MnTiSnO6 (P42nm) by r2SCAN+U -> shear modulus 113 GPa, E-modulus 291 GPa, ν 0.29, ρ 5.53 g cm⁻³, bulk modulus (K) 224 GPa, universal anisotropy factor AU 1.6
Ca2MnPt4Ge3 (P-4m2) by r²SCAN -> average Ca Bader charge 1.46 e, average Mn Bader charge 0.84 e, average Pt Bader charge -1.15 e, average Ge Bader charge 0.28 e
Rh2IrInB (P4/mmm) by r²SCAN -> real part of the dielectric function at 633 nm 3.0, ε2 at 633 nm 36
V2O3F3 (P1) by r2SCAN+U -> electron effective mass for density of states calculations 4.0 m_e, effective density of states in the conduction band at 300 K 2e+20 cm^-3, CB1–CB2 separation within the CBM spin channel 0.23 eV, effective mass (holes) 5.4 m_e, hole density-of-states effective mass 16 m_e, effective density of states in the valence band at 300 K 1.6e+21 cm^-3